BaSr4MoN4 in P4/nbm by DFT (r2SCAN) → formation energy -0.83 eV/atom
Sc2BeBSe in P-6m2 by DFT (r2SCAN) → formation energy -1.01 eV/atom
ZnGaAlS4 in I-4 by DFT (r2SCAN) → bulk modulus 51 GPa
LiCaN4 in P4/mmm by DFT (r2SCAN) → net magnetic moment 0.00 μB/atom
SrLa2B15H2 in I4/mmm by r2SCAN, for the best-conducting or the mean polarisation → energy of the lowest plasmon for the best-conducting or the mean polarisation 1.61 eV
Rh2Te(114) in I4/mmm by DFT (r2SCAN) → surface energy 1.00 J/m2
Sc2Zn2O in Fd-3m by r2SCAN+rVV10 → net magnetic moment 0.00 μB/atom
K3BSe3 in P63/m, (11-22) surface by DFT (r2SCAN) → surface energy 0.23 J/m2
Sc3ZrTiN5 in R3m by DFT (r2SCAN) → density 5.16 g/cm³, energy above competing phases 28 meV/atom, cohesive energy 6.73 eV/atom, states at Fermi level 0.24 per eV per atom
LiTi4N4 in I4/m, spin-orbit: if heavy by DFT (r2SCAN) → resistivity at 300 K of a square wire 8 nm wide in r2SCAN, with any correction for spin-orbit coupling 18.4 μΩ cm
BeH2 (beryllium dihydride) in I-42d, (101) facet by DFT (r2SCAN) → surface energy 0.30 J/m2
Hf3NH2 in R-3m by DFT-PBEsol → formation energy -0.99 eV/atom
KCa3GaAl2Ge3O14 in P1 by r2SCAN+rVV10 → density 3.74 g/cm³, energy above competing phases 64 meV/atom, cohesive energy 5.58 eV/atom
Ti2AlN in P63/mmc by DFT-PBEsol → phonon-limited resistivity at 300 K along the best direction 16.29 μΩ cm, ratio of the highest to the lowest resistivity by direction 1.36, phonon-limited resistivity at 77 K by Ziman's formula 0.98 μΩ cm, rise of the phonon-limited resistivity with temperature at 300 K 0.456 % per K, Drude lifetime of the electrons at 300 K 19.3 fs, plasma energy in PBEsol 3.77 eV
Pt2TiO6(100) in Pnn2 by DFT (r2SCAN) (remark: may be polar) → surface energy 1.53 J/m2
TiW3 in Fm-3m by DFT (r2SCAN) → mean ε2 of the transitions between bands from 800 to 2500 nm 27.3, mean absorption of a small sphere in water from 700 to 1350 nm 5.2 μm² per μm³, mean absorption of a small sphere in water from 400 to 700 nm 12.4 μm² per μm³
Cr2O3 (chromic oxide) in R-3c, gap: own, wavelength: 193, thickness: 500 by r2SCAN with independent particles and r2SCAN's gap → spread of the onset of absorption between polarisations 0.02 eV, absorption coefficient at 193 nm 100.13 per μm, limiting solar efficiency of a film 500 nm thick 9.5 %, electronic permittivity by independent particles 6.57; vs experiment: electronic permittivity = 6.5 (from n squared)
Ca2Zr7O16 in P1 by DFT (r2SCAN) (remark: without LO-TO splitting) → highest zone-center phonon frequency 766 cm-1
ZnFeAl4O8 in F-43m by r2SCAN+U → bulk modulus 209 GPa
Ti3O4 in P21/c by r2SCAN+U → calculated band gap 0.83 eV
NaAg3Ni2O6 in R-3c, temperature: 600, bands: hse06, carriers: electrons, doping: 19 by strained cells' levels (r2SCAN, without spin-orbit coupling) → electrons' deformation potential 2.9 eV
NaLi2Ba3Ag2Po2Te6 in Cmm2 by r2SCAN+rVV10, from the optical spectrum → plasma energy of the free electrons 4.68 eV
Fe4CoGa2 in R-3m by DFT (r2SCAN) → formation energy -0.10 eV/atom
Ca3Mg2Hg3 in P63/mcm by DFT (r2SCAN) → bulk modulus 38 GPa